First-principles data

InGaSTe [P-3m1, trigonal], -0.5% (0001) biaxial strain by HSE06+D3(BJ) => mean atomic volume 26.5 Å³ per atom
LiVF6 [Fm-3m, cubic] by PET-MAD-S 1.6 (machine-learned potential) => mean atomic volume 13.6 Å³ per atom